r2SCAN on r2SCAN+rVV10 geometries gives a Cl atom (in Cl2Hf; bonded to Hf, and to Hf of the surface; accepting an H bond from O) of the adsorbed product of the step O-H* + O-HfCl3* → (O)2HfCl2* + HCl (earlier: HfCl4 binds at O-H and loses Cl as HCl) on surface-hydroxylated m-HfO2(001) (7.6 OH_br/nm²) (at a coverage of 0.95/nm²) (remark: the product may have lower forms) a Bader effective charge of chlorine in the ground state of -0.70 e, a Q_Bader of Cl (final state, incl. core-hole charge) of 0.04 e and an increase in the adsorbate's Bader electron population with the core hole (an overestimate of the charge transfer) of 0.24.
r2SCAN on r2SCAN+rVV10 geometries gives a Cl atom (bonded to Si; Cl-Si 2.04 Å; one of 2 alike) of intact adsorbed Si2Cl6 on bare (-111) surface of monoclinic ZrO2 (at a coverage of 0.75/nm²) (remark: at best metastable, as a reacted form is lower) a Bader effective charge of chlorine in the ground state of -0.72 e, a Q_Bader of Cl (final state, incl. core-hole charge) of 0.02 e, an increase in the adsorbate's Bader electron population with the core hole (an overestimate of the charge transfer) of 0.14 and a CLS_max − CLS_min for Cl 2p3/2 over like atoms (initial state) of 0.06 eV.
r2SCAN on r2SCAN+rVV10 geometries gives a Cl atom (in Cl2Mo; bonded to Mo, and to Co of the surface; one of 2 alike) of the adsorbed product of the step MoCl3* → MoCl2* + Cl* (earlier: MoCl5 dissociates at its bond to Cl, then the fragment gives Cl to the face) on pristine Co(0001) (at a coverage of 1.19/nm²) (remark: the product may have lower forms) a Bader effective charge of chlorine in the ground state of -0.54 e, a Q_Bader of Cl (final state, incl. core-hole charge) of -0.01 e, an increase in the adsorbate's Bader electron population with the core hole (an overestimate of the charge transfer) of 0.81 and a CLS_max − CLS_min for Cl 2p3/2 over like atoms (initial state) of 0.11 eV.
r2SCAN meta-GGA predicts that an excess chlorine atom in a-TiSi (single cell, lowest-energy configuration, local environment Ti (2.46, 2.47, 2.51, 2.55, 2.70, 2.83 Å)) (remark: a most stable site has a host atom moved to another place, and a lower one may have been missed; a learned potential made the glass) has an AIM charge of Cl of -0.96 e, an approximate volume change per added Cl atom of 18.6 Å³ and a displacement of the most displaced host atom (Si) of 3.63 Å.
r2SCAN on r2SCAN+rVV10 geometries gives a Cl atom (bonded to Si, and to Ti of the surface; one of 2 alike) of intact adsorbed SiCl4 on hydroxylated anatase TiO2(001), with 4.7 terminal OH per nm² (coverage 0.78 per nm²) (remark: the real surface's full reconstruction is left out) a Bader effective charge of chlorine in the ground state of -0.69 e, a Q_Bader of Cl (final state, incl. core-hole charge) of 0.01 e and an increase in the adsorbate's Bader electron population with the core hole (an overestimate of the charge transfer) of 0.21.
r2SCAN on r2SCAN+rVV10 geometries predicts that a Cl atom (bonded to 3 Ta of the surface; one of 2 alike) of the adsorbed product of the step SiH2Cl* → SiH2* + Cl* (earlier: SiH2Cl2 dissociates at its bond to Cl) on pristine Ta(110) (at a coverage of 0.81/nm²) (remark: the product may have lower forms) has a Bader effective charge of chlorine in the ground state of -0.72 e, a Q_Bader of Cl (final state, incl. core-hole charge) of -0.17 e and an increase in the adsorbate's Bader electron population with the core hole (an overestimate of the charge transfer) of 0.48.
r2SCAN on r2SCAN+rVV10 geometries predicts that a Cl atom (bonded to Al, and to Al of the surface; Cl-Al 2.39 Å, Cl-surface Al 2.24 Å) of intact adsorbed AlCl3 on F/AlN(0001) at θ = 0.75 F per surface Al (at a coverage of 1.00/nm²) (remark: the slab has an unscreened polarization field; partly dissociated, with a bond stretched by over 18%; at best metastable, as a reacted form is lower; a bond of the surface opens) has a Bader effective charge of chlorine in the ground state of -0.79 e, a Q_Bader of Cl (final state, incl. core-hole charge) of -0.02 e and an increase in the adsorbate's Bader electron population with the core hole (an overestimate of the charge transfer) of 0.17.
r2SCAN on r2SCAN+rVV10 geometries gives a Cl atom (bonded to 3 W of the surface) of the adsorbed product of the step TiCl4 → TiCl3* + Cl* on bare W(110) (coverage 0.88 per nm²) (remark: the product may have lower forms) a Bader effective charge of chlorine in the ground state of -0.63 e, a Q_Bader of Cl (final state, incl. core-hole charge) of -0.12 e and an increase in the adsorbate's Bader electron population with the core hole (an overestimate of the charge transfer) of 0.55.
r2SCAN meta-GGA gives Cl trapped at a vacancy of O in IrO2 in P42/mnm (Cl next to 3 Ir and 5 O) a partial charge on chlorine from Bader analysis of -0.27 e and a QTAIM atomic basin volume of Cl of 14.7 Å³.
r2SCAN on r2SCAN+rVV10 geometries predicts that a Cl atom (bonded to Zr, and to Ta of the surface; one of 4 alike) of intact adsorbed ZrCl4 on clean cubic TaN(100) in a distorted geometry (at a coverage of 0.65/nm²) (remark: the thin slab distorts; the surface is metastable, as it has a lower form) has a Bader effective charge of chlorine in the ground state of -0.69 e, a Q_Bader of Cl (final state, incl. core-hole charge) of -0.06 e, an increase in the adsorbate's Bader electron population with the core hole (an overestimate of the charge transfer) of 0.59 and a CLS_max − CLS_min for Cl 2p3/2 over like atoms (initial state) of 0.16 eV.